DFT results

Formula & Space group & System & Theory & Remark & Result \\
\hline
monoclinic indium gallium zinc oxide & P2/m, #10 & (V_In–V_O) defect complex, ordered cation sublattice, sites In(6 O, d̄ = 2.19 Å) and O(3 In + 1 Zn, d̄ = 2.12 Å), M = 2 μB at q = +1 and 1 μB at q = 0 & DD-r2SCAN & one charge is never the lowest (negative U); such values missed their lab check & vertical luminescence energy for conduction-band electron capture, initial defect charge +1 1.56 eV; vertical photoionisation energy for hole release from charge state +1 2.52 eV \\
wurtzite gallium mononitride & P6₃mc, #186 & Moᵢ center, total magnetic moment 0 μB for q = +4 and 1 μB for q = +3, metastable configuration at q = +3 & DD-r2SCAN & a lower electronic state was found; such values missed their lab check & vertical luminescence energy for conduction-band electron capture, initial defect charge +4 1.49 eV; vertical photoionisation energy for hole release from charge state +4 2.20 eV \\
monoclinic hafnium(IV) oxide & P2₁/c, #14 & Te_O center, 3-coordinate O site, mean O–Hf bond length 2.08 Å, spin-only moments 1 μB (charge +1) and 0 μB (charge 0) & r²SCAN & it has rearranged away from the named sites; one charge is never the lowest (negative U); such energies were too low in their lab check & vertical luminescence energy for conduction-band electron capture, initial defect charge +1 1.55 eV; vertical photoionization energy for electron emission from charge state 0 3.48 eV \\
baddeleyite (zirconium(IV) oxide) & - & S_O center, 3-coordinate O site, mean O–Zr bond length 2.09 Å, spin-only moments 0 μB (charge +4) and 1 μB (charge +3) & HISS & it has rearranged away from the named sites; one charge is never the lowest (negative U); a lower electronic state was found; such values missed their lab check & vertical luminescence energy for conduction-band electron capture, initial defect charge +4 1.36 eV \\
β-gallium sesquioxide & C2/m, #12 & Li_Ga center, Ga site in a shell of 4 O, mean radius 1.84 Å, charge states -1 and -2 with net moments of 1 μB and 0 μB respectively, the -2 state being metastable & HSE06 & the host also self-traps holes; such energies were too low in their lab check & vertical luminescence energy for valence-band hole capture, initial defect charge -2 0.75 eV; vertical photoionisation energy for hole release from charge state -1 3.17 eV \\
elemental silicon-I & - & Yᵢ center, N↑ − N↓ equivalent to 1 μB at q = +2 and 2 μB at q = +1 & HSE06 & the spin is unsure; such energies were too low in their lab check & vertical luminescence energy for conduction-band electron capture, initial defect charge +2 0.47 eV; vertical photoionization energy for electron emission from charge state +1 0.59 eV; vertical luminescence energy for valence-band hole capture, initial defect charge +1 0.54 eV; vertical photoionisation energy for hole release from charge state +2 0.67 eV \\
α-germanium & - & Ir_Ge center, N↑ − N↓ equivalent to 1 μB at q = 0 and 0 μB at q = -1 & DD-r2SCAN & the spin is unsure; such values missed their lab check & vertical luminescence energy for conduction-band electron capture, initial defect charge 0 0.06 eV; vertical photoionization energy for electron emission from charge state -1 0.36 eV; vertical luminescence energy for valence-band hole capture, initial defect charge -1 0.35 eV; vertical photoionisation energy for hole release from charge state 0 0.64 eV \\
monoclinic ordered Hf₀.₅Zr₀.₅O₂ & Pc, #7 & Cu_Hf center, N↑ − N↓ equivalent to 1 μB at q = -2 and 0 μB at q = -3 & HISS & such values missed their lab check & vertical luminescence energy for conduction-band electron capture, initial defect charge -2 0.73 eV; vertical photoionization energy for electron emission from charge state -3 3.11 eV \\